First-principles data

Q: What does MS2 give for hcp silver(0001) surface [No. 194] (9.5 Å film) (remark: doubtful: it includes the strain energy of another functional's geometry)?
A: The γ_surf is 1.02 J/m2.
Experimentally, Ag (Fm-3m) has a mean surface energy of 1.14 J/m² (crystal-vapor).

Task: estimate the DFT-LDA result for the (110) surface of platinum nickel silicide PtNiSi2 [No. 26] (9.0 Å film) (remark: doubtful: it includes the strain energy of another functional's geometry).
Answer: γ_surf 1.62 J/m2

Task: estimate the DFT (PBEsol) result for the (110) surface of TiNbCu4 intermetallic [No. 38] (5.7 Å film).
Answer: γ_surf 2.20 J/m2

Task: estimate the optB88-vdW result for TiTaCAl(11-20) surface [No. 160] (4.6 Å film) (remark: doubtful: it includes the strain energy of another functional's geometry).
Answer: γ_surf 2.58 J/m2